Simulation summary

triclinic La$_4$Y$_3$AlO$_{12}$ (P$\bar{1}$, #2), -1.2% biaxial strain in the (100) plane | GW (G0W0 from HSE06) | calculated smallest direct gap: 6.843 eV
InB3N2Sb2 (Pmm2), on the lattice of InB3N2As2 | rev-vdW-DF2 (remark: doubtful: the gap is so narrow that the bands may be crossed or inverted) | calculated smallest direct gap: 0.154 eV
monoclinic Mo$_3$SSe$_5$ (Cm, #8), +1.5% biaxial strain in the (001) plane, other dimensions held | LDA | calculated smallest direct gap: 1.341 eV
chalcopyrite silver aluminum selenide | HSE03 | calculated smallest direct gap: 2.123 eV | median energy of the optical transitions: 6.263 eV; vs experiment: band gap 2.55 eV (chalcopyrite)